r2SCAN + spin-orbit coupling run on Mo5Cr intermetallic (space group Cmmm, #65) finished: magnetic anisotropy constant = 0.031 MJ/m³, magnetic anisotropy energy = 0.017 meV per magnetic atom
r2SCAN with HSE06 band edges run on layered LiNbO2, F_{O}, at the chemical potential limit most favorable to the defect (remark: further charges may be stable) finished: formation energy with Fermi level at valence band top (charge +1) = 0.85 eV
r2SCAN+U run on Ag4MnCl7 (silver manganese chloride) (space group P1, #1) finished: states at the Fermi level per eV per atom of its element (Ag 4d) = 0.56, states at the Fermi level per eV per atom of its element (Mn 3d) = 0.29, states at the Fermi level per eV per atom of its element (Cl 3p) = 0.44
DFT (r2SCAN) run on LaIrGe3 (lanthanum iridium germanide) (space group I4mm, #107) finished: field gradient Vzz (Ir) = -10.9 ×10²¹ V/m², field gradient's asymmetry (Ir) = 0.00
HSE06 + spin-orbit coupling run on Ga2SnSe4 (space group Cccm) finished: undoped Seebeck coefficient (a, 900 K) = -686 μV/K, undoped Seebeck coefficient (b, 900 K) = 262 μV/K, undoped Seebeck coefficient (c, 900 K) = 216 μV/K
r2SCAN with HSE06 band edges run on wolframite InTaO4 (space group P2/c), Cr on Ta's site, in the growth that favours it most (remark: further charges may be stable) finished: formation energy with Fermi level at valence band top (charge +1) = -0.49 eV, formation energy with Fermi level at valence band top (charge 0) = 1.45 eV
r2SCAN + spin-orbit coupling run on Bi3 O12 Sb1 W2 (space group P1, #1) finished: undoped conductivity over relaxation time (900 K) = 3.4e-05 ×10¹⁸ per Ω m s
DFT (r2SCAN) run on Ba2Pt2Sn intermetallic (space group C2/c, #15) finished: field gradient Vzz (Pt) = 33.0 ×10²¹ V/m², field gradient's asymmetry (Pt) = 0.32
r2SCAN + spin-orbit coupling run on MnPt15In4 (space group P4/mmm) finished: magnetic anisotropy constant = -0.67 MJ/m³, magnetic anisotropy energy = -1.3 meV per magnetic atom
DFT (r2SCAN) run on HfIr2Si2 (hafnium iridium silicide) (space group I4/mmm, #139), 193Ir Mössbauer spectrum finished: quadrupole splitting (Ir) = 0.78 mm/s, field gradient Vzz (Ir) = 5.03 ×10²¹ V/m², field gradient's asymmetry (Ir) = 0.00
r2SCAN+rVV10 with HSE06 band edges run on I-42m Zr3GeO8(001)/I-42d SiO2(110) heterojunction finished: valence offset (film less substrate) = 0.59 eV, conduction offset (film less substrate) = -1.52 eV
r2SCAN + spin-orbit coupling run on TaMnFe2C (tantalum manganese iron carbide) (space group P4/mmm, #123) finished: orbital moments (spins along c, Ta) = -0.004 μB, orbital moments (spins along c, Mn) = 0.020 μB, orbital moments (spins along a, Mn) = 0.001 μB
DFT (r2SCAN) run on Ba2PdPt2 (space group C2/c) finished: field gradient Vzz (Pt) = 29.1 ×10²¹ V/m², field gradient's asymmetry (Pt) = 0.98
DFT (r2SCAN) run on Y2PdAuGa4 intermetallic (space group Amm2, #38) finished: field gradient Vzz (Au) = 8.11 ×10²¹ V/m², field gradient's asymmetry (Au) = 0.35
DFT (r2SCAN) run on SrAuIn6 intermetallic (space group P4/mmm, #123), 197Au Mössbauer spectrum finished: quadrupole splitting (Au) = 0.44 mm/s, field gradient Vzz (Au) = 4.13 ×10²¹ V/m², field gradient's asymmetry (Au) = 0.00
r2SCAN+rVV10 run on Sr4AuGa intermetallic (space group P4/mmm, #123), 197Au Mössbauer spectrum finished: quadrupole splitting (Au) = -0.15 mm/s, field gradient Vzz (Au) = -1.44 ×10²¹ V/m², field gradient's asymmetry (Au) = 0.00
r2SCAN with HSE06 band edges run on F1 O1 Y1 (space group P21/c, #14), V_{F}, at the chemical potential limit most favorable to the defect (remark: further charges may be stable) finished: formation energy with Fermi level in mid gap = -0.29 eV
r2SCAN with HSE06 band edges run on MgAgSb (magnesium silver antimonide) (space group I-4c2, #120), Mg_{i}, at the chemical potential limit most favorable to the defect (remark: further charges may be stable) finished: formation energy with Fermi level in mid gap = 1.50 eV
r2SCAN + spin-orbit coupling run on NiPt2Cu intermetallic (space group I4/mmm, #139) finished: orbital moments (spins along c, Pt) = 0.058 μB, orbital moments (spins along c, Cu) = -0.004 μB, orbital moments (spins along [110], Ni) = 0.021 μB, orbital moments (spins along [110], Pt) = 0.088 μB, orbital moments (spins along [110], Cu) = -0.006 μB
DFT (r2SCAN) run on TbCr4Al8 intermetallic (space group I4/mmm, #139) finished: Neel temperature without 4f moments = 1720 K
r2SCAN + spin-orbit coupling run on Zr2MnGa intermetallic (space group P4/mmm, #123) finished: magnetic anisotropy constant = 0.0002 MJ/m³, magnetic anisotropy energy = 0.0001 meV per magnetic atom
r2SCAN + spin-orbit coupling run on La2Mg4FePt intermetallic (space group Amm2, #38) finished: magnetic anisotropy constant = 0.57 MJ/m³, magnetic anisotropy energy = 0.67 meV per magnetic atom
HSE06 + spin-orbit coupling run on Sr2AuP (strontium gold phosphide) (space group P21/m, #11) finished: undoped conductivity over relaxation time (best conducting, 600 K) = 0.00026 ×10¹⁸ per Ω m s, undoped conductivity over relaxation time (best conducting, 900 K) = 0.020 ×10¹⁸ per Ω m s, undoped conductivity over relaxation time (second, 600 K) = 5.8e-05 ×10¹⁸ per Ω m s, undoped conductivity over relaxation time (second, 900 K) = 0.0055 ×10¹⁸ per Ω m s, undoped conductivity over relaxation time (third, 600 K) = 5.5e-05 ×10¹⁸ per Ω m s, undoped conductivity over relaxation time (third, 900 K) = 0.0045 ×10¹⁸ per Ω m s
r2SCAN with HSE06 band edges run on GeNb2O6 (space group Cc), W on Nb's site, site 4a at 0.33 0.26 0.02, in the growth that favours it most (remark: further charges may be stable) finished: formation energy with Fermi level at valence band top (charge +1) = -1.40 eV, formation energy with Fermi level at valence band top (charge 0) = 0.69 eV